DFT results

Calculations on CeAc2CrO6 in Fm-3m, cubic with r²SCAN+U yield a mean Bader basin volume (Ce) of 15.2 Å³, a mean Bader basin volume (Cr) of 7.1 Å³, a mean Bader basin volume (Ac) of 22.9 Å³ and a mean Bader basin volume (O) of 13.3 Å³. With r2SCAN, we obtain for Mo2PtC in P-3m1 a resistivity times mean free path along worst axis of 11.8 ×10⁻¹⁶ Ω m².